When a neutral Tc atom interacting with a neutral Os atom in vacuum (lowest electronic state found, relative to the separated-atom limit) is calculated with scalar-relativistic Hartree-Fock (remark: not checked against measurements; lacks spin-orbit coupling, which matters here), the interaction energy (1.8 Å apart) is 6.404 eV and the interaction energy (2 Å apart) is 3.352 eV.

When an In atom (bonded to 6 O; 2.67 Å from the defect) at interstitial H (charge +1; as a hydroxyl; nearest metals In at 2.5 Å, In at 2.7 Å, Ga at 3.0 Å, In at 3.2 Å and In at 3.3 Å) in amorphous mixed oxide of indium, gallium and zinc in the atomic proportions 1:4:1 is calculated with LAK on r2SCAN geometries (remark: such values missed their lab check, which had only other elements; a learned potential made the glass), the quadrupole coupling C_Q of ¹¹⁵In is -159 MHz.